Computed values

We ran r²SCAN on BiCdZnO₂(PO₄) in Pnma and found that its total magnetic moment per atom is 0.00 μB per atom.